- orthorhombic Ag₅I₂PS₄ in Amm2: PET-OMat-S (machine-learned potential) bulk modulus 32 GPa
- rhombohedral C₃Fe₁₇Sc₂ in R3̄m: PET-OMat-S (machine-learned potential) bulk modulus 128 GPa
- tetragonal Ge₅N₈Si in I4̄: PET-OMat-S (machine-learned potential) bulk modulus 193 GPa
- trigonal Al₃AsP₂ in P3m1: PET-OMAD-S (machine-learned potential) bulk modulus 78 GPa
- monoclinic AgAsBr₄ in C2/m: MACE-MPA-0+D3(BJ) (machine-learned potential) bulk modulus 17 GPa
- In2Al3As3Sb2 in R3m: MACE-MPA-0 (machine-learned potential) bulk modulus 52 GPa
- antiperovskite InNSc₃ in Pm3̄m: PET-OMat-S (machine-learned potential) bulk modulus 104 GPa
- rhombohedral Al₂AsSb in R3m: PET-OMat-S (machine-learned potential) bulk modulus 57 GPa